1. Li3Al3SiO8 (R-3m): r2SCAN shifted to the HSE06 gap static index of refraction (electronic only) 1.66, optical dielectric constant 2.75, RI at 589 nm 1.67, zero-frequency electronic birefringence Δn(0) 0.031, Δn at 589 nm 0.032, νd 93
2. GaV3O8 (gallium vanadium oxide) (Cm): r2SCAN+U shifted to the HSE06 gap static index of refraction (electronic only) 2.48, optical dielectric constant 6.17, RI at 589 nm 2.99, zero-frequency electronic birefringence Δn(0) 0.315, Δn at 589 nm 0.423, E_onset (direct absorption, α = 1/μm) 1.93 eV
3. GaSnBr3 (R3c): r2SCAN+rVV10 shifted to the HSE06 gap static index of refraction (electronic only) 2.25, optical dielectric constant 5.05, RI at 589 nm 2.38, zero-frequency electronic birefringence Δn(0) 0.055, Δn at 589 nm 0.066, νd 12
4. KFe2Al3Si2O10(OH)2 (P1): r2SCAN+U shifted to the HSE06 gap static index of refraction (electronic only) 1.64, optical dielectric constant 2.70, RI at 589 nm 1.66, zero-frequency electronic birefringence Δn(0) 0.012, Δn at 589 nm 0.015, νd 54 [experiment: KFe2Al3Si2O10(OH)2 (siderophyllite, C2/m): size of the birefringence 0.05]
5. FrMnInF6 (francium manganese indium fluoride) (Imma): r2SCAN+U shifted to the HSE06 gap static index of refraction (electronic only) 1.50, optical dielectric constant 2.24, RI at 589 nm 1.51, zero-frequency electronic birefringence Δn(0) 0.007, Δn at 589 nm 0.007, νd 53